r2SCAN+rVV10 predicts that Sn5BiSb4 in I4/mmm has a σ_abs/V for a small spherical nanoparticle in water at λ = 400–700 nm of 5.0 μm²/μm³ and a σ_abs/V for a small spherical nanoparticle in water at λ = 700–1350 nm of 1.4 μm²/μm³.
r²SCAN predicts that Ca3Ni4In7 in C2/m, no. 12 has a σ_abs/V for a small spherical nanoparticle in water at λ = 400–700 nm of 20 μm²/μm³ and a σ_abs/V for a small spherical nanoparticle in water at λ = 700–1350 nm of 4.7 μm²/μm³.